Computed values

O vacancy with added H and F near the interface of amorphous Al2O3 on bixbyite In2O3(001), in the bixbyite In2O3 region, d = 0.0 Å from interface 1 | DFT-HSE06 (remark: one site in one model; one charge is only metastable; this method missed its lab check) | transition level above valence band of bixbyite In2O3 (+2/0): 3.26 eV